DFT-r2SCAN run on CrB-type ScSi, (0 1 0)-oriented surface finished: electron work function = 2.6 eV
DFT-r2SCAN run on Co3Pt8 (C2/m), (113) surface finished: electron work function = 5.3 eV